Calculated properties

| compound | case | method | remark | ¹⁷O QCC (C_Q) [MHz] | quadrupolar asymmetry parameter ηQ |
|---|---|---|---|---|---|
| underdense amorphous InGaZnO4 of density 4.75 g/cm³ | O atom (bonded to 1 In, 1 Ga and 1 Zn at 1.86 to 2.05 Å), pristine structure from quench run 5 | r²SCAN | such values missed their lab check; a learned potential made the glass | 5.48 | 0.20 |